{"compound": "amorphous HfO2 surface with an OH density of 6.7 nm⁻²", "system": "reaction Hf(NMe2)4 → HfC8H24N4(H)* (in which the surface's O-H bond parts, with what it took from the surface in brackets; Hf(NMe2)4 = tetrakis(dimethylamido)hafnium) at a full inhibitor layer of 1,3-dimethylimidazol-2-ylidene (bound by IMe + H* → C5H9N2*; 0.8 per nm²), surface cell area 1.19 nm²", "method": "r2SCAN+rVV10", "remark": "one patch of a glass that a learned potential made", "length of the reacting N–H bond in the transition-state structure [angstrom]": 1.51, "length of the reacting O–H bond in the transition-state structure [angstrom]": 1.08}